DFT results

Compound	Symmetry	Case	Theory	Remark	Result
NbWS₃Te	P3m1, No. 156	-	MS-B86bl	-	density of states within about 0.2 eV of the Fermi energy 0.521 states/eV per atom
NiAl3	Cmcm	-	DFT-PBEsol	-	density of states within about 0.2 eV of the Fermi energy 0.279 states/eV per atom
Nb₂AlSb₃	P4̄m2, No. 115	-	DFT-PBEsol	doubtful	basal-plane resistivity due to electron-phonon scattering at 300 K 32.86 micro-ohm cm; 300 K lattice-scattering resistivity along c 46.26 micro-ohm cm; λep 0.107; electronic MFP λe (T = 300 K) 15.95 nm
Al₂Se₅	I4/m, No. 87	-1% uniaxial strain along [100]	DFT-HSE06	-	theoretical band gap Eg 2.3 eV
Sc₃BiSeTe₅	Cm, No. 8	-1% biaxial strain in the (100) plane	rVV10	without LO-TO splitting	top zone-centre optical mode 247 cm⁻¹
KNa₂Au₃SbP	R3m, No. 160	-	PET-OMAD-S (machine-learned potential)	-	transverse elastic wave velocity in the polycrystal 1.333 km/s; Debye temperature from elastic wave velocities 153.7 K
SrCu₂O₃	Cmmm, No. 65	at 15 GPa	DFT-HSE06	-	density of states within about 0.4 eV of the Fermi energy 0.225 states/eV per atom
ordered In₀.₅Ga₀.₂₅Al₀.₂₅P	P3m1, No. 156	at 6 GPa	PET-MAD-S 1.6 (machine-learned potential)	-	frequency of the lowest Γ-point optical mode (negative values denote imaginary frequencies) 42.93 cm⁻¹
BaSrAgAuO₄	P1̄, No. 2	-	DFT-PBEsol	-	mean atomic volume 16 A^3/atom
ordered HgS₀.₅Se₀.₂₅Te₀.₂₅	I4̄, No. 82	-	DFT-r2SCAN	-	mean atomic volume 29 A^3/atom
SrCa₂Si	P4/mmm, No. 123	-	DFT-PBEsol	-	product of resistivity and electron mean free path along the c direction 15.88 10⁻¹⁶ Ω m²
Ga₃SiCN₃	Pm, No. 6	-	DFT-HSE06	-	theoretical min. direct gap 3.846 eV
CsRb₂K₃TeS₂Se₃	P1, No. 1	-	vdW-DF3-opt1	-	electron effective mass 0.36 m_0
MgScHf	P3m1, No. 156	-	DFT-PBEsol	-	bulk modulus B 63 GPa
RbAlIn₂I₆	R3, No. 146	-	HISS+SOC	-	theoretical min. direct gap 2.793 eV
Be₃ZnS₂Se₂	R3m, No. 160	-1.5% biaxial strain in the (0001) plane	DFT-PBEsol	-	static dielectric constant ε0 8